Simulation summary

## monoclinic ZrO2 (P21/c), Cl on O's site next to a vacancy of O, charge -2, spin 1/2, on the O site with 4 Zr at a mean 2.21 Å and the O site with 3 Zr at a mean 2.09 Å, about C1 symmetry, nucleus: Cl with 3 Zr at 2.41 to 2.59 Å and 3 O at 2.67 to 2.73 Å, part of the defect, 4.38 Å from the atom with the most spin
HSE06 results
³⁵Cl quadrupole coupling constant: 8.59 MHz
EFG asymmetry parameter η: 0.70
atomic spin population (Voronoi partitioning): 0.010 electrons
l = 1 component of the spin population in the atom's PAW sphere: -0.002 electrons
integrated d spin density inside the atomic PAW sphere: 0.002 electrons

## one Au atom on free-standing pristine monolayer 1H-MoS2, at 4% biaxial tension
RPBE on r²SCAN+rVV10 geometries results
remark: the same calculation in r2SCAN+rVV10 missed its lab check
binding energy at the global-minimum site with respect to the free atom, positive if bound: 0.39 eV
energy of the transition state for crossing the sheet, with the free atom as zero: 3.48 eV

## diamond cubic Si, complex formed by interstitial Co and a substitutional Al dopant, net charge 0, S = 1 spin state, roughly trigonal (C_3v)
HSE06 results
combined contribution of all aluminum atoms to the net spin magnetisation: 0.05 electrons
combined contribution of all cobalt atoms to the net spin magnetisation: 1.79 electrons
combined contribution of all silicon atoms to the net spin magnetisation: 0.16 electrons

## gaseous ZnEt(vinyl), name: ethyl(vinyl)zinc
ωB97M-V//ωB97X-D3(BJ) results
remark: not checked against measurements
vertical ionisation energy (VIE): 9.11 eV
adiabatic ionisation potential (AIP): 8.53 eV